{"compound": "trigonal Mo₄S₃Se₅", "space_group": "P3m1", "system": "P substitutional on Se (PSe) (site 5 of 5), x_P = 20%", "method": "B3LYP", "computed highest occupied to lowest unoccupied eigenvalue gap [eV]": 0.000}
{"compound": "In2AlAs3", "space_group": "I-4m2", "system": "neutral Al-on-In antisite, 30-atom cell", "method": "DFT-PBE", "computed highest occupied to lowest unoccupied eigenvalue gap [eV]": 0.173}
{"compound": "monoclinic AlBN₂", "space_group": "Cm", "system": "C substitutional on N (CN) (4-fold site), 1/16 substitution", "method": "HSE06@PBE", "computed highest occupied to lowest unoccupied eigenvalue gap [eV]": 1.931, "net spin magnetisation per cell [μB]": 1, "maximum atom-resolved spin moment [μB]": 0.213}
{"compound": "SnBiSbTe4", "space_group": "R3m", "system": "neutral Te interstitial, 28-atom cell", "method": "r2SCAN+rVV10", "computed highest occupied to lowest unoccupied eigenvalue gap [eV]": 0.123}
{"compound": "trigonal GaAs", "space_group": "P3m1", "system": "Fe substitutional on Ga (FeGa), 1/18 substitution", "method": "DFT-PBE", "remark": "doubtful: the moment doesn't fit the electron count, so bands are partly filled on this k-mesh", "computed highest occupied to lowest unoccupied eigenvalue gap [eV]": 0.000}
{"compound": "trigonal TiSn₃S₃Se₅", "space_group": "P3m1", "system": "Sb substitutional on Sn (SbSn) (site 1 of 3), 1/9 substitution", "method": "rev-vdW-DF2", "computed highest occupied to lowest unoccupied eigenvalue gap [eV]": 0.000}
{"compound": "orthorhombic SnSi₅", "space_group": "Imm2", "system": "Al substitutional on Si (AlSi) (next to 4 Si), x_Al = 4%", "method": "DFT (LDA)", "computed highest occupied to lowest unoccupied eigenvalue gap [eV]": 0.000}
{"compound": "tetragonal PbSi₄C₅", "space_group": "I4̄", "system": "neutral Si-site vacancy (VSi), supercell of 30 atoms", "method": "DFT-PBEsol", "remark": "doubtful", "computed highest occupied to lowest unoccupied eigenvalue gap [eV]": 0.080}